Simulation summary

Calculations on Hf<sub>i</sub> in diamond cubic Si [Fd-3m, #227] (charge +1, spin 3/2, about Td symmetry, nucleus: Hf with 10 Si at 2.51 to 2.80 Å, part of the defect and with the most spin) with PBEsol on HSE06 geometries yield a Voronoi spin population of the atom of 0.503 electrons.